DFT results

At the Meep, on r²SCAN with the gap of HSE06 level, tetragonal BiCa2 (space group No. 139) shows a photomask dense-line image contrast of 93.5 % and a mask ΔBF between two pitches of 11.7 nm.
At the Meep, on r²SCAN level, tetragonal AgMgZr2 (space group No. 99) shows a photomask dense-line image contrast of 93.7 % and a mask ΔBF between two pitches of 10.9 nm.
At the Meep, on r²SCAN level, Ti3SiN2 (space group P63/mmc) shows a photomask dense-line image contrast of 96.5 % and a mask ΔBF between two pitches of 5.6 nm.
According to Meep, on r²SCAN, B2 ScZn has a photomask dense-line image contrast of 91.3 % and a mask ΔBF between two pitches of 10.9 nm.
According to Meep, on r²SCAN, orthorhombic CaO4Ti2 (space group No. 63) has a photomask dense-line image contrast of 100 % and a mask ΔBF between two pitches of 14.9 nm.
At the Meep, on r²SCAN level, tetragonal N4Ti4V (space group No. 87) shows a photomask dense-line image contrast of 98.0 % and a mask ΔBF between two pitches of 5.9 nm.
According to Meep, on r²SCAN+rVV10, YCuIn2 (space group Cmcm) has a photomask dense-line image contrast of 92.2 % and a mask ΔBF between two pitches of 13.2 nm.
At the Meep, on r²SCAN level, Heusler Au2InY (space group No. 225) shows a photomask dense-line image contrast of 95.1 % and a mask ΔBF between two pitches of 8.4 nm.